DFT results

r2SCAN meta-GGA gives As2Cu4Mg (P42/mnm) an ε_2^inter(3 eV) of 15 and an ε_2^inter(5 eV) of 8.1.
r2SCAN shifted to the HSE06 gap gives CsEuO3Zn (Cmcm) an absorption threshold for vertical transitions at α = 1 μm⁻¹ of 3.52 eV, a computed optical absorption onset relative to E_g of 0.28 eV, an absorption threshold for vertical transitions at α = 10 μm⁻¹ of 4.29 eV, an α at 589 nm (direct transitions only) of 0.00 per μm and an ideal PCE at 0.5 μm absorber thickness (direct transitions only) of 1.1 %.
r2SCAN+rVV10 predicts that KYbSe2 (R-3m) has a plasma energy of 1.33 eV, a root-mean-square Fermi velocity of 1.42 ×10⁵ m/s, a bulk resistivity × electron mean free path of 59.5 ×10⁻¹⁶ Ω m², a minimum unscreened plasma frequency of 0.30 eV, an ω_p,max of 1.62 eV and a ρλ product along the best axis of 40.7 ×10⁻¹⁶ Ω m².
GW (G0W0@r2SCAN) gives InSiTe3 (C2/m) a computed minimum direct energy gap of 1.31 eV, a Z_VBM of 0.75, a QP renormalization factor Z_CBM of 0.78, a computed fundamental gap including spin–orbit effects of 1.08 eV and a computed direct band gap with SOC of 1.30 eV.
r2SCAN+U predicts that iron(II) fluoride (Pbcn) has an electron effective mass along [001] of 0.51 m_0, an electron effective mass along a of 0.56 m_0 and an electron m* (∥ b) of 0.60 m_0.
r2SCAN meta-GGA gives Ag2GdO4Tm (P-3m1) an average electron effective mass of 0.62 m_0.
r2SCAN+rVV10 shifted to the HSE06 gap predicts that C9H6O7Sr (P-1) has a refractive index for 589 nm light polarised at an angle of 10° to the b-axis of 1.58, a RI at 589 nm (vibration direction 31° from a) of 1.85 and a refractive index n for 589 nm light polarised at 28° to the c axis of 1.93.
r2SCAN meta-GGA predicts that Mn4NbZr (R3m) has a formation energy per atom of -0.1 eV atom⁻¹.
r2SCAN+rVV10 predicts that Al2I8InRb (P-3) has a magnitude of C_Q(In) of 36.3 MHz, a highest In NQR frequency of 6.05 MHz, an EFG V_zz (Al) of -0.172 ×10²¹ V/m², an asymmetry parameter η of the Al EFG tensor of 0.00, a magnitude of C_Q(Al) of 0.609 MHz and a highest Al NQR frequency of 0.183 MHz.
r2SCAN meta-GGA gives Mg3NZr3 (Fd-3m) an average net Bader charge per Mg atom of 1.06 e, an average net Bader charge per Zr atom of -0.05 e and an average net Bader charge per N atom of -1.98 e.
r2SCAN meta-GGA gives LiNd2RhO6 (P21/c) a formation energy per atom of -2.5 eV atom⁻¹.
r2SCAN meta-GGA predicts that K5U2O4F9 (C2/c) has a valence-band hole effective mass at an angle of 27° to the reciprocal axis c* of 37 m_0 and a hole effective mass along the b axis of 40 m_0.